ωB97M-V//PBE0-D3(BJ) gives the gas-phase reaction SiCl4(py) → SiCl4 + pyridine (py: pyridine) (remark: not checked against measurements; a ligand is only loosely held) a bond dissociation enthalpy, ΔH_298 of 13.1 kJ mol⁻¹, a ΔG$_{r}$ at 298 K and 1 bar of -22 kJ mol⁻¹, a ΔG$_{r}$ at 500 K and 1 bar of -51 kJ mol⁻¹ and a ΔG$_{r}$ at 700 K and 1 bar of -80 kJ mol⁻¹.

CCSD(T)//PBE0-D3(BJ) predicts that the gas-phase reaction ZnHI → ZnI + H has a bond dissociation enthalpy, ΔH_298 of 328.5 kJ mol⁻¹.

CCSD(T)//PBE0-D3(BJ) gives the gas-phase reaction GeMe(NH2)3 → GeMe(NH2)2 + NH2 (remark: not checked against measurements) a bond dissociation enthalpy, ΔH_298 of 372.8 kJ mol⁻¹.

r2SCAN-D4//PBE0-D3(BJ) gives the gas-phase reaction SbCl3(CO) → SbCl3 + CO (remark: not checked against measurements; a ligand is only loosely held) a bond dissociation enthalpy, ΔH_298 of 6.9 kJ mol⁻¹.

ωB97M(2)//PBE0-D3(BJ) gives the gas-phase reaction SiMe2Cl2 → SiMe2Cl + Cl a bond dissociation enthalpy, ΔH_298 of 483.8 kJ mol⁻¹.

PBE0-D3(BJ) gives the gas-phase reaction MoCl4(OH) → MoCl3(OH) + Cl a bond dissociation enthalpy, ΔH_298 of 217.0 kJ mol⁻¹ and a ΔS$_{rxn}$ at 298 K and 1 bar of 142 J/(mol K).

ωB97M-V//PBE0-D3(BJ) predicts that the gas-phase reaction Al(CH2SiMe3)Cl2 → AlCl2 + CH2SiMe3 (remark: not checked against measurements) has a bond dissociation enthalpy, ΔH_298 of 367.7 kJ mol⁻¹, a ΔG$_{r}$ at 298 K and 1 bar of 310 kJ mol⁻¹, a ΔG$_{r}$ at 500 K and 1 bar of 269 kJ mol⁻¹ and a ΔG$_{r}$ at 700 K and 1 bar of 229 kJ mol⁻¹.

r2SCAN-D4//PBE0-D3(BJ) gives the gas-phase reaction NiCl2(PMe3)2 → NiCl2(PMe3) + PMe3 (remark: this method missed its lab check; a ground state's spin is unsure) a bond dissociation enthalpy, ΔH_298 of 151.4 kJ mol⁻¹.